Computed values

| Compound | Symmetry | System | Theory | Remark | Result |
|---|---|---|---|---|---|
| gas-phase oxidative addition of H2O to RhCl3 to form RhH(OH)Cl3 | - | - | ωB97X-D3(BJ) | a species has a lower, rearranged form | Hirshfeld charge on the Rh in the product 0.56 e |
| TiC (titanium carbide) | Fm$\bar{3}$m | Fe dissolved, chemical potentials bounded by the elemental phases or spontaneous vacancy formation, competing compounds not considered | r²SCAN | not checked against measurements | equilibrium activation energy of diffusion as an interstitial, from its most stable site (Ti-rich) 4.58 eV; equilibrium activation energy of diffusion as an interstitial, from its most stable site (C-rich) 5.38 eV |
| indium gallium oxide (amorphous, 1 In per 1 Ga) | - | O atom (bonded to 4 In; to 3 In without the defect; 3.10 Å from the defect) at an O vacancy (charge 0; the missing O was bonded to 2 In and 1 Ga; nearest metals Ga at 1.6 Å, In at 2.0 Å, In at 2.3 Å, In at 3.6 Å and In at 3.7 Å) | r²SCAN | such values missed their lab check; a learned potential made the glass | quadrupole coupling C_Q of ¹⁷O 3.56 MHz; field-gradient asymmetry η 0.43 |
| hexagonal gallium nitride | - | Mn$_{\mathrm{Ga}}$–F$_{\mathrm{i}}$ pair, charge 0, spin 3/2, about Cs symmetry, nucleus: Ga with 4 N at 1.94 to 1.98 Å, 3.22 Å from the atom with the most spin | PBEsol on HSE06 geometries | - | quadrupole coupling eQVzz/h of ⁶⁹Ga 8.79 MHz; net spin on the atom (in its Voronoi cell) 0.013 electrons |
| C diffusion along the coherent interface of Ir(111) with Ru(0001) | - | matched at 1:1 surface cells, rotated by 0°, Ru strained by 0.5% and 0.5% | r²SCAN | this method missed its lab check; an idealized interface | migration barrier of the interstitial C (along [-101]) 1.29 eV; migration barrier of the interstitial C (along [1-21]) 1.29 eV |
| alpha-alumina | R$\bar{3}$c | Y$_{\mathrm{Al}}$–O$_{\mathrm{i}}$ pair, Q = +2, S = 1, ~C1 | PBEsol on HSE06 geometries | - | net spin on all the Al atoms 0.01 electrons; net spin on all the O atoms 1.98 electrons; net spin on all the Y atoms 0.01 electrons |
| indium gallium oxide (amorphous, 1 In per 5 Ga) | - | O atom (bonded to 1 In and 2 Ga; 2.77 Å from the defect) at an O vacancy holding one H (charge -1; as H on metal; the missing O was bonded to 3 Ga; nearest metals Ga at 1.8 Å, Ga at 1.8 Å, Ga at 2.0 Å, Ga at 3.3 Å and Ga at 3.6 Å) | HSE06 on r²SCAN geometries | such values missed their lab check; a learned potential made the glass; metals trap two of the electrons, and in HSE06 such forms are almost never as stable as charge +1 | quadrupole coupling C_Q of ¹⁷O 6.46 MHz |
| indium zinc oxide (amorphous, 5 In per 1 Zn) | - | O atom (bonded to 2 In and 2 Zn; 3.73 Å from the defect) at interstitial H (charge -1; as a hydroxyl; nearest metals Zn at 2.5 Å, In at 2.6 Å, In at 2.9 Å, In at 2.9 Å and In at 3.0 Å) | HSE06 on r²SCAN geometries | such values missed their lab check; a learned potential made the glass; it may ionize in a larger cell; metals trap two of the electrons, and in HSE06 such forms are almost never as stable as charge +1 | quadrupole coupling C_Q of ¹⁷O 2.73 MHz |
| w-aluminum nitride | - | Be$_{\mathrm{Al}}$–V$_{\mathrm{N}}$ pair, charge -1, spin 1/2, about Cs symmetry, nucleus: Al with 3 N at 1.90 to 1.91 Å, with the most spin | DD-PBE0 on HSE06 geometries | the isotropic part lacks core polarization | isotropic ²⁷Al hyperfine coupling a 449 MHz; axial ²⁷Al hyperfine coupling b (A∥ = a + 2b) 24.4 MHz |
| La$_2$O$_3$(0001) (hexagonal, hydroxylated, 10.0 OH/nm²) | - | surface O atom (bonded to 2 La, and to Hf of the adsorbate; 0.2 Å below the adsorbate-free surface's top heavy atom) beside the adsorbed product of the step O-Hf(NMe2)3* + H2O → O-Hf(NMe2)2(OH)* + HNMe2 (earlier: Hf(NMe2)4 binds at O-H and loses NMe2 as HNMe2), at a coverage of 0.83/nm² | PBEsol ΔSCF on r²SCAN+rVV10 geometries | its lab check passed, but had no case like this; one of several forms of this termination; the surface is metastable, as it has a lower form; the product may have lower forms; a little less sure, as it converged slowly | core-level O 1s binding energy (from the vacuum level of the adsorbate-free surface, calibrated to one measured line) 532.60 eV |
| gas-phase oxidative addition of Si$_2$H$_6$ to the iridium complex Ir(hfac)(CO)$_2$, yielding Ir(SiH$_3$)$_2$(hfac)(CO)$_2$ | - | hfac: hexafluoroacetylacetonate | PW6B95-D3(BJ)//ωB97X-D3(BJ) | the same calculation in ωB97M-V missed its lab check on transition metals' reaction enthalpies | reaction enthalpy at 298 K -62.3 kJ/mol |
| zincblende cadmium telluride | - | V$_{\mathrm{Cd}}$–V$_{\mathrm{Cd}}$ pair, charge state -2 | r²SCAN | such values missed their lab check, which had only other elements | initial-state Cd 3d binding-energy shift from the perfect crystal (one atom 7.4 Å from the defect's centre) 0.11 eV |
| Ru2Al3 | I4/mmm | dissolved Mg, rich limits set by the pure elements or spontaneous vacancies, ignoring other compounds | r²SCAN | this method missed its lab check; this route is in doubt | equilibrium activation energy of diffusion by Ru vacancies, from its most stable site (Ru-rich) 7.37 eV; equilibrium activation energy of diffusion by Al vacancies, from its most stable site (Ru-rich) 3.00 eV; equilibrium activation energy of diffusion by Ru vacancies, from its most stable site (Al-rich) 3.56 eV; equilibrium activation energy of diffusion by Al vacancies, from its most stable site (Al-rich) 5.58 eV |
| a-InGaZnO (In:Ga:Zn = 2:1:3) | - | O atom (bonded to 1 In and 3 Zn; 2.91 Å from the defect) at an O vacancy holding two H (charge 0; as two H on metals; the missing O was bonded to 4 In; nearest metals In at 2.2 Å, In at 2.3 Å, In at 2.4 Å, In at 2.8 Å and Zn at 3.0 Å) | HSE06 on r²SCAN geometries | such values missed their lab check; a learned potential made the glass | quadrupole coupling C_Q of ¹⁷O -2.15 MHz |
| wurtzite zinc oxide | P6$_3$mc | Au$_{\mathrm{Zn}}$, minimum-energy configuration at every charge state | r²SCAN | not checked against measurements | relaxation volume (charge -1, Fermi level at the valence band top) 8.0 Å³; relaxation volume (charge -1, Fermi level at the conduction band bottom) 6.3 Å³; slope of the formation energy with tensile biaxial strain in the (001) plane (charge -1, Fermi level at the valence band top) -85 meV/%; slope of the formation energy with tensile strain under uniaxial stress along [100] (charge -1, Fermi level at the valence band top, minimum over orientations) -32 meV/%; slope of the formation energy with tensile strain under uniaxial stress along [100] (charge -1, Fermi level at the valence band top, maximum over orientations) -18 meV/% |
| O diffusion into the stepped Ru(10$\bar{1}$5) surface | - | weakest-bound O_ads of 15 per cell (14.8 atoms nm⁻²), starting in the first 2.15 Å below the surface and ending 2.15–4.3 Å below it, both at minimum-energy sites, coadsorbates staying on the surface | BEEF-vdW on rescaled rev-vdW-DF2 geometries | not checked against measurements | overall barrier (without zero-point energy) 2.49 eV |
| otherwise saturated H/Si(001)-(2×1) surface | - | reaction CH3* + H* → CH4(g) (recombinative desorption) at facing atoms of two dimer rows (Si-CH3 and Si-H), 2.36 nm² supercell | transition-state theory on r²SCAN+rVV10 | this method missed its lab check on barriers | log10 of the rate constant of crossing the barrier in s⁻¹ (400 °C) -8.6; log10 of the rate constant of crossing the barrier in s⁻¹ (600 °C) -3.7; log10 of the rate constant of crossing the barrier in s⁻¹ (800 °C) -0.6; log10 of the rate constant of crossing the barrier in s⁻¹ (1000 °C) 1.5 |
| surface reaction SiHOC(CF$_3$)(CHC(CF$_3$)(O))(ads) → hfac(ads) + SiH(ads) on Ir(100) | - | hfac: hexafluoroacetylacetonate | rev-vdW-DF2 | not checked against measurements | reaction energy (each species adsorbed separately) -0.68 eV |
| indium zinc oxide (amorphous, 2 In per 1 Zn) | - | Zn atom (bonded to 4 O; 2.49 Å from the defect) at interstitial H (charge +1; as a hydroxyl; nearest metals Zn at 2.4 Å, Zn at 2.5 Å, In at 2.6 Å, Zn at 2.6 Å and Zn at 3.0 Å) | HSE06 on r²SCAN geometries | such values missed their lab check; a learned potential made the glass | quadrupole coupling C_Q of ⁶⁷Zn 15.4 MHz |
| the gas-phase ligand exchange PtH2F4 + SiH4 → PtH3F3 + SiH3F | - | - | ωB97X-D3(BJ) | - | Pt-F distance (reacting bond in the first reactant) 2.10 Å; Pt-F Mayer bond order (reacting bond in the first reactant) 0.38; Hirshfeld charge on the Pt in the first reactant 0.69 e; Si-H distance (reacting bond in the second reactant) 1.48 Å; Si-H Mayer bond order (reacting bond in the second reactant) 0.96; Hirshfeld charge on the Si in the second reactant 0.29 e |
| thermal ALD of CuAl2 on Al/Cu-terminated θ-CuAl2(101) from Cu(P(CH3)3)(acac), then Al(CH3CH(CH2)CH3)3 | - | doses: 10 Pa for 2 s then 100 Pa for 10 s, with 5 s purges, acac: acetylacetonate | a mean-field microkinetic model on r²SCAN+rVV10//rev-vdW-DF2 (worse than guessing on published processes) | this model missed its lab check; growth from the precursor alone may be false; the precursor already loosens a ligand as it lands; the model has no sink for the precursor's carbon, so any that stays limits growth; saturation is unsure, as dense layers rebuild the surface; no growth of CuAl2, with solid C favoured; that may be false, as this functional puts deposition too far uphill; the co-reactant alone keeps depositing its own metal | net Al growth per cycle (200 °C) 0.00 atoms/nm²; net Cu growth per cycle (200 °C) 0.00 atoms/nm²; net Al growth per cycle (300 °C) 0.00 atoms/nm²; net Cu growth per cycle (300 °C) 0.00 atoms/nm² |
| ZrSi2 | Cmcm | neutral Zr vacancy, rich limits set by the pure elements or spontaneous vacancies, ignoring other compounds | PBEsol on r²SCAN geometries | not checked against measurements | formation energy (Zr-rich) 3.58 eV; formation energy (Si-rich) 1.30 eV |
| (111) surface of MgO, hydroxylated with 13.1 bridging OH per nm² | - | band of the C-H stretch of CH3 bonded to N (mixed with the antisymmetric C-H stretch of CH3 bonded to N; the 2nd highest in wavenumber of 3 such; 5 modes per cell) at the reacting site after the step O-H* + Hf(NMe2)4 → O-Hf(NMe2)3* + HNMe2, cell area 0.9 nm² | r²SCAN+rVV10 | such values missed their lab check in r2SCAN+rVV10; the product may have lower forms | harmonic wavenumber of the band's lowest mode 2924 cm-1; harmonic wavenumber of the band's highest mode 2941 cm-1 |
| a shorted capacitor of polar (Pca21) Hf0.5Zr0.5O2 (001) between Ti-ended TiN(111) electrodes | - | 8 cation planes thick, ordered alloy, rock-salt TiN strained to fit the film, abrupt single-domain model, polarization counted from cubic fluorite, polarized from bottom to top, with one added H atom between cation planes 2 and 3 from the bottom, one per 79 Å², neutral cell, planes counted from the interface that the polarization points away from | r²SCAN+rVV10 | not checked against measurements; the defect may be spread over several sites; the film became distorted at an interface | density of states at the Fermi level in cation plane 7 0.089 per eV per cation; density of states at the Fermi level in cation plane 8 0.36 per eV per cation |
| free-standing rutile (P42/mnm) TiO$_2$(110) slab with 6 cation layers | - | unpassivated slab, 2×1 in-plane supercell, 1 Y in place of Ti and 1 H interstitial per 38 Å², dopants in the outermost cation plane | one-shot HSE06 on r²SCAN+rVV10 orbitals and geometries | not checked against measurements; the k-mesh can miss a band edge | ionisation energy (face near the dopants) 7.07 eV; ionisation energy (far face) 8.31 eV |
| indium zinc oxide (amorphous, 1 In per 3 Zn) | - | Zn atom (bonded to 4 O; 3.96 Å from the defect) at an O vacancy (charge 0; the missing O was bonded to 3 In and 1 Zn; nearest metals In at 1.8 Å, In at 2.0 Å, Zn at 2.5 Å, In at 2.7 Å and In at 3.5 Å) | LAK on r²SCAN geometries | such values missed their lab check; a learned potential made the glass; it may ionize in a larger cell; the sign means little, as η is near 1 | quadrupole coupling C_Q of ⁶⁷Zn 23.3 MHz |
| Ta at the coincidence interface of Cu(001) with TiN(001) | - | one solute atom per 0.83 nm², matched at 13:9 surface cells, rotated by 33.7°, TiN strained by 1.5% and 1.5% | PBEsol | the same calculation in r2SCAN missed its lab check; an idealized interface, with no sites tried inside the TiN | Rice-Wang change in the work of separation per solute atom (negative if embrittling) (solute on the TiN fracture surface) 4.61 eV |
| amorphous In-Ga-Zn oxide (In:Ga:Zn = 2:3:1) | - | O atom (bonded to 3 Ga; 2.81 Å from the defect) at an O vacancy holding two H (charge +2; as one H on metal and a hydroxyl; the missing O was bonded to 1 In and 2 Ga; nearest metals Ga at 1.9 Å, In at 1.9 Å, Ga at 3.1 Å, Ga at 3.2 Å and Ga at 3.6 Å) | LAK on r²SCAN geometries | such values missed their lab check; a learned potential made the glass; includes a lasting rearrangement of the glass | quadrupole coupling C_Q of ¹⁷O -1.95 MHz |
| HfOF$_2$ in amorphous form | - | reaction Hf(HCOO)* + F* + HCOOH(g) → Hf(HCOO)2* + HF(g) at a top Hf atom (originally bonded to 6 F), 1.39 nm² surface cell | r²SCAN+rVV10 | not checked against measurements; a state may be metastable; one site of one small amorphous model | reaction energy of the ligand's uptake -0.49 eV |
| Co (cobalt) | P6$_3$/mmc | cleavage along the (11$\bar{2}$0) plane | PBEsol | this method missed its lab check; leaves out plastic flow and lattice trapping | Griffith mode-I fracture toughness (lowest over the crack front's directions) 1.40 MPa m^0.5; Griffith mode-I fracture toughness (highest over the crack front's directions) 1.44 MPa m^0.5 |
| interstitial O in amorphous In-Ga-Zn oxide (In:Ga:Zn = 1:3:6) | - | at a site where it rests at charge 0 as a peroxide ion, with O bonded to Zn at 1.92 Å, Zn at 1.95 Å, Zn at 2.24 Å, and O bonded to Zn at 1.98 Å, Zn at 2.10 Å, Fermi level at the conduction band minimum, against ½O2 | HISS | a learned potential made the glass; not checked against measurements, and a related check on crystals missed; a single hole may be bound too weakly; one site in one model; includes a lasting rearrangement of the glass | formation energy (charge -1) -0.71 eV |
| Ti_Al at the Σ7 (321)[$\bar{1}$11] STGB in CsCl-type NiAl | - | GB solute coverage = 3.26 atoms nm⁻² | r²SCAN | - | shortest Ti-Ni distance 2.45 Å; shortest Ti-Al distance 2.73 Å; Bader charge of the Ti solute 1.41 e; expansion normal to the boundary, relative to the clean one 0.03 Å |